Calculated properties

LAK with a full core hole on r2SCAN geometries run on amorphous In-Ga-Zn oxide (In:Ga:Zn = 1:1:2), O atom (of a hydroxyl; neighbours Zn at 1.97 Å (which has 4 O), In at 2.13 Å (6 O); H at 0.986 Å; 0.99 Å from the defect) at interstitial H (charge +1; as a hydroxyl; nearest metals Zn at 2.6 Å, In at 2.6 Å, In at 2.8 Å, Zn at 2.8 Å and Ga at 3.0 Å), 1 eV broadening, energy scale calibrated to ZnO's measured peak (remark: not checked against measurements; a learned potential made the glass) finished: X-ray absorption cross-section σ at O K-edge peak 1 of 3 = 0.95 Mb, O K-edge absorption cross section at the 2nd of 3 peaks = 1.27 Mb, O K-edge XANES intensity at the top of peak 3 of 3 (as a cross section) = 0.40 Mb
r2SCAN+rVV10 run on Si(110):H (1 H per top Si), etch step (*Si)(*SiH)2SiH + HF(g) → (*Si)(*SiH)2SiF + H2(g) (HF replacing H), 1.25 nm² supercell finished: Δμz per cell (TS − initial surface, z pointing out of the surface) = -0.13 e Å, partial atomic charge (Hirshfeld) of the reacting Si in the transition structure = 0.15 e, partial atomic charge (Hirshfeld) of the reacting F in the transition structure = -0.19 e, outward surface dipole change per cell from before to after the step, with any gas-phase product removed = -0.10 e Å
r2SCAN-D4//ωB97X-D3(BJ) run on gas-phase dissociative electron attachment e⁻ + GeCl(OEt) → GeCl + OEt⁻ (remark: not checked against measurements) finished: thermodynamic threshold energy at 0 K = 2.26 eV
DFT-r2SCAN run on orthorhombic disilicon dinitride oxide (Si₂ON₂) (Cmc2₁, no. 36), interstitial Cu (remark: this charge state isn't settled) finished: Q_Bader(Cu), q = -2 = -0.15 e, Q_Bader(Cu), q = -3 = -0.37 e
rev-vdW-DF2 on r2SCAN+rVV10 geometries run on Li/1T-TiS₂ monolayer with one upper-face S monovacancy (one Li atom, no substrate) (remark: not checked against measurements) finished: penetration barrier from above, relative to the landing site = 2.10 eV, energy barrier for penetration through the sheet from below, measured from the landing site = 2.06 eV
B3LYP-D4/C-PCM run on second transition state in the aqueous cleavage of the Si-O bond of Si(OSiH3)(OH)2-OSiH3 (a cluster model of SiO2) by water (helped by acetic acid), 3 further explicit waters, etchant at 1 mol/L, associative path; at this point: H transfer finished: interatomic distance r(Si-O) for the bond to the departing group = 1.729 Å, magnitude of the unstable-mode frequency = 675 cm-1
RPBE//r2SCAN+rVV10 run on initially bare C-type (bixbyite) In₂O₃(111) after 2-for-1 substitution of Cl for O at 3.4 O sites per square nanometer, reaction O(surface) + Cl2(g) → 2 Cl(surface) + 1/2 O2(g), surface unit cell of 1.78 nm² (remark: not checked against measurements; a rebuilt layer, which a real surface needn't reach) finished: average ΔE of reaction over the coverage range from zero to the present coverage = -0.81 eV
ωB97M-V//ωB97X-D3(BJ) run on gaseous TaH2F2, name: difluorodihydridotantalum finished: E(cation, optimized) − E(cation, neutral geometry) = -0.36 eV
DFT-r2SCAN run on tungsten interstitial in amorphous Ru₇₂B₂₈, relaxed from the largest voids, site-averaged (remark: a learned potential made the glass) finished: Bader effective charge of W at the easiest hop's saddle, positive for electron loss = 0.99 e, QTAIM atomic volume of W at the saddle point of the hop with the smallest migration barrier = 13.2 Å³, W magmom at the transition state of the easiest hop = 0.0 Bohr magnetons, minimum W–neighbour separation at the saddle point of the most facile hop = 2.35 Å
PW6B95-D3(BJ)//ωB97X-D3(BJ) run on gas-phase reaction HfCl4 + cyclo[OSiH2OSiH2OSiH2] → Hf(OSiH2OSiH2OSiH2Cl)Cl3, second reactant: a molecular model of a siloxane ring of three Si; surface modeled: silica (remark: not checked against measurements; the new group bends back onto the metal, which a surface may not allow) finished: ΔH_rxn at 298 K = -31.1 kJ/mol
r2SCAN+rVV10 run on EtCOOH adsorbed on amorphous Al2O3 with 7.2 OH per nm², adsorbed without dissociation, 0.90/nm² (remark: one small patch, and a learned potential made the glass; the surface is metastable, as it has a lower form) finished: surface deformation energy = 0.83 eV, E_def(adsorbate) = 0.39 eV, interaction energy between the distorted adsorbate and distorted surface = -2.70 eV, nonlocal dispersion contribution to the adsorption energy = -0.27 eV
DFT (LDA) run on ZrO₂:Ca (Pca2₁, 3.12% cation-site substitution, 1.56% of O sites vacant for charge balance), in-plane cell vectors of the polar phase's (001) plane scaled by -3% biaxial strain, own orientation of lowest energy, one special quasi-random Zr₃₁CaO₆₃ cell (remark: not checked against measurements) finished: smallest of the three pseudocubic lattice parameters = 4.869 Å, bpc (apc ≤ bpc ≤ cpc) = 5.058 Å, largest pseudocubic lattice parameter = 5.280 Å
ωB97M-V without VV10//ωB97X-D3(BJ) run on gaseous Nb(NMe2), name: (dimethylamido)niobium finished: magnitude of the dipole moment = 0.01 D
optB88-vdW//r2SCAN+rVV10 run on methylated amorphous SiO2 (a model of SiOCH), with 2.8 Si-CH3 and 1.4 OH per nm², reaction O-H* + Ru(tmm)(CO)3 → O-Ru(CO)3(tmm·H)* (Ru(tmm)(CO)3 = tricarbonyl(trimethylenemethane)ruthenium) at a full inhibitor layer of 1,3-dimethylimidazol-2-ylidene (bound by IMe + H* → C5H9N2*; 0.7 per nm²), 1.45 nm² cell (remark: not checked against measurements; from a constrained structure, not a true saddle; one patch of a glass that a learned potential made; the slab may have a lower form; the true top may be higher) finished: ETS − E(separated reactants) = 0.24 eV, energy barrier with respect to the adsorbed state = 0.93 eV, change in transition-state energy on inhibition, inhibited minus uninhibited, most favourable site on each surface = 0.01 eV
HSE06 ΔSCF run on SiO2 on the polar faces of 4H-SiC (model 4), C atom (bonded to 1 C at 1.64 Å and 3 Si at 1.92 to 1.94 Å; 2.1 Å from the defect's centre; 1.3 Å into the 4H-SiC from the interface at the Si face (0001) of 4H-SiC) at a C dangling bond (backed by three C, a C on a Si site of the top layer) with added Cl (charge 0; at the interface at the Si face (0001) of 4H-SiC) in a stack (remark: atoms' shifts narrowly missed their lab check; one small model of the interface) finished: C 1s CLS vs. the same atom with the defect absent = 0.17 eV
CCSD(T)//PBE0-D3(BJ) run on gas-phase reaction MoO2Cl → MoOCl + O (remark: not checked against measurements) finished: enthalpy of reaction at 298 K = 604.4 kJ/mol
PBEsol on r2SCAN geometries run on tin interstitial in amorphous AlN, charge q = +2, EF − E_VBM = Eg/2, mean of the per-cell minimum-energy sites (remark: not checked against measurements; a learned potential made the glass; the glass settled further in some cells) finished: E_sol (ref. bulk Sn) = 2.37 eV, insertion energy relative to an isolated Sn atom = -1.19 eV
r2SCAN+rVV10 run on a bilayer of H-MoSTe (Te-Mo-S from the bottom) on WSe2 with its upper layer shifted 5/12 of the cell's long diagonal from AbA AcA stacking, sites lettered from the bottom, anions in capitals, strained to a common lattice, AbA BaB is at 1/3 (remark: not checked against measurements) finished: energy difference ΔE with respect to the AbA BaB stacking order = 12.18 meV per unit cell, interlayer distance between facing atomic planes = 3.519 Å, electrostatic potential offset between vacuum plateaus (top minus bottom) = -1457.3 mV
ωB97X-D3(BJ) run on gaseous Al(SiH3)Cl2, name: dichloro(silyl)aluminium finished: Hirshfeld charge of the aluminum atom = 0.45 e, Hirshfeld charge of the silyl group = -0.04 e, partial charge per Cl atom (Hirshfeld) = -0.20 e
PBEsol on rescaled r2SCAN geometries run on cubic ruthenium monosilicide (RuSi) (Pm3̄m, no. 221), free-standing (110) nanofilm (thickness 0.21 nm), 1 ML thick (remark: not checked against measurements) finished: E − E_bulk per atom at 0 K = 1.751 eV per atom, energy relative to bulk, normalised to the nominal surface area (T = 0 K) = 2.34 J m-2
ωB97M-V//ωB97X-D3(BJ) run on gas-phase atomization of MoO to Mo + O (remark: not checked against measurements) finished: D_0 = 5.16 eV
harmonic transition-state theory on r2SCAN+rVV10//rev-vdW-DF2 run on Mo(NH₃)F₅* → MoF₅* + NH₃* on the Mo/N-terminated β-Mo₂N(001) surface (remark: the same calculation in rev-vdW-DF2 missed its lab check on barriers; may include the slab's own magnetism; the program warned about an electronic state; a lower minimum than the products' lies just after the saddle) finished: log10 of the reverse rate constant in s⁻¹ at 300 °C, per site at unit coverages = -4.1
r2SCAN + transition-state theory with r2SCAN vibrations run on orthorhombic iridium monosilicide (IrSi) (Pnma, no. 62), 0.2 atomic percent excess silicon (remark: this method missed its lab check on diffusion in compounds; the perfect crystal would probably distort at 0 K; a lower path may exist; the crystal distorts easily, so it may depend on the cell; may not be converged with the cell's size) finished: diffusion activation energy Q of Ir in the c direction at 300 °C (net atomic transport, not tracer) = 3.26 eV, log10 D_Ir (cm²/s) at 100 °C, ∥ c, net transport, not tracer = -48.4, log10 D_Ir (cm²/s) at 300 °C, ∥ c, net transport, not tracer = -33.0, log10 D_Ir (cm²/s) at 400 °C, ∥ c, net transport, not tracer = -28.7, Arrhenius pre-exponential term for net Ir transport diffusivity along [001], not tracer diffusivity = 5e-05 cm²/s, ΔV* for Ir diffusion ∥ c (net transport, not tracer) = 0.94 atomic volumes
DFT (LDA) run on w-AlN:La with La at 8.33% of cation sites, (0001) layer biaxially strained by -2%, one Al₄₄La₄N₄₈ quasirandom cell, no configurational averaging (remark: the same calculation in r2SCAN+rVV10 missed its lab check) finished: optical dielectric constant normal to the c-axis = 5.00, high-frequency dielectric constant parallel to the c axis = 5.22